First-principles data

H2InI5 (space group P1) by MACE-MPA-0+D3(BJ) (machine-learned potential) → ΔHf -0.55 eV/atom
Rh-Pt-Sn compound RhPt2Sn (space group P4/mmm), -2.4% uniaxial strain parallel to [110] by optB88-vdW → density of states N(E) averaged over approximately EF ± 0.2 eV 0.686 states/eV per atom, mean carrier speed at the Fermi energy 2.961 10⁵ m/s
Sr2CaGeO (space group P4/mmm) by SG4 (remark: doubtful: the cell and its end members may not have kept one structure) → mixing enthalpy with respect to Pm-3m Ca3GeO and Pm-3m Sr3GeO 18.90 meV per atom
GePTe3 (space group R-3), +1.5% equibiaxial strain in (0001) by r2SCAN+D3(BJ) (remark: doubtful: it relaxed to a cell whose proportions differ from the given one's by over 8%; without LO-TO splitting) → highest-frequency Γ mode without LO–TO splitting 295 cm^-1
Ca2La2Ir (space group P4/mmm) by PET-OMAD-S (machine-learned potential) → ω_max(Γ) of the simulation cell 214.7 cm^-1
Ba-Mg-Pd-Cd compound BaMgPdCd (space group R3m) by MACE-MPA-0 (machine-learned potential) → elastic tensor component C44 13.87 GPa, Hill-averaged Poisson ratio 0.286, vL (polycrystal) 3.128 km/s, polycrystalline transverse sound velocity 1.711 km/s, elastic Debye temperature θD 184.7 K
ZnS (space group R3m), +3% biaxial strain in the (0001) plane by PET-OMAD-S (machine-learned potential) → energy difference ΔE with respect to the unstrained lattice 15.89 meV per atom, mean in-plane stress (negative in compression) 4.270 GPa
Sn3Ge3Se3STe2 (space group Cm) by PET-OMAD-S (machine-learned potential) → Hill-averaged shear modulus GH 21.09 GPa, polycrystalline Young's modulus (Hill) 53.82 GPa, ω_max(Γ) of the simulation cell 212.1 cm^-1, mixing enthalpy with respect to Cm Sn3Ge3Se4Te2 and Cm Sn3Ge3S4Te2 -1.748 meV per atom, Hill-averaged Poisson ratio 0.276, vL (polycrystal) 3.374 km/s
zinc titanium oxide (Zn2TiO4) (space group Fd-3m), in the Zn2HfO4 lattice by r2SCAN → calculated direct band gap 3.753 eV [observed: unstrained Zn2TiO4 (cubic inverse spinel, Fd-3m): optical gap 3.44 eV (direct Tauc plot, phase assigned within multiphase powder, diffuse reflectance Tauc plot)]
Ag-Al compound Ag4Al3 (space group Immm), +2% equibiaxial strain in (001) by r2SCAN → V/N 16.8 Å³ per atom
Ba-Ca-Ag-Zn compound BaCaAg2Zn2 (space group P-3m1) by PBEsol → elastic tensor component C33 47.89 GPa, elastic tensor component C44 12.02 GPa, Hill-averaged Poisson ratio 0.352, vL (polycrystal) 3.201 km/s, polycrystalline transverse sound velocity 1.531 km/s, elastic Debye temperature θD 176.9 K
Hf3S4Se2 (space group Cm) by HSE06+D3(BJ) → ΔHf -1.76 eV/atom